Computed values

With r2SCAN+rVV10, we obtain for KAg2NbBr8 (potassium silver niobium bromide) (space group P-1) a centre of gravity of the occupied Br 4p states with respect to the top of the valence band of -2.72 eV. With r2SCAN+rVV10, we obtain for KAu2UI8 (potassium gold uranium iodide) (space group P-1) a centre of gravity of the occupied U 5f states with respect to the top of the valence band of -1.31 eV, an I 5p electron count per atom (filled states) of 5.2 and a centre of gravity of the occupied I 5p states with respect to the top of the valence band of -2.27 eV.